{"formula": "V_N near the Si2N2O/Si(001) interface", "case": "0.4 Å into the Si from interface 2, at a site bonded to 3 Si", "xc": "TASK", "remark": "one site in one model; the same calculation in HSE06 missed its lab check", "+1/-1 CTL with respect to the VBM of Si [eV]": 0.99}
{"formula": "a Si vacancy near the interface of SiO2 on Si(001) (model 3)", "case": "3.3 Å into the Si from interface 2, at a site bonded to 4 Si", "xc": "HSE06", "remark": "one site in one model; a metastable level; the defect moves or rebonds away from this site; a nearby site is lower; a lower state of another sort isn't counted; includes a wider rearrangement of the stack; this method missed its lab check", "+1/0 CTL with respect to the VBM of Si [eV]": 0.97, "(+1/0) charge transition level below the CBM of Si [eV]": 0.16, "+1/0 trap level above the valence band edge of amorphous SiO2 [eV]": 5.12, "(+1/0) charge transition level below the CBM of amorphous SiO2 [eV]": 2.35}
{"formula": "O vacancy with added NH near the interface of Si4O5N2 on Si(001)", "case": "0.3 Å into the amorphous Si4O5N2 from interface 1", "xc": "HSE06", "remark": "one site in one model; one charge is only metastable; the passivant doesn't stay bonded at the defect; this method missed its lab check", "0/-1 CTL with respect to the VBM of Si [eV]": 3.82}
{"formula": "near-interface Si dangling bond (back bonds: 2 Si, 1 O) in a HfO2/SiO2/Si(001) stack", "case": "0.6 Å into the Si from interface 1, the upper (001) face of Si against SiO2", "xc": "TASK", "remark": "one site in one model; one charge is only metastable; the same calculation in HSE06 failed its lab check", "0/-1 CTL with respect to the VBM of Si [eV]": 1.27}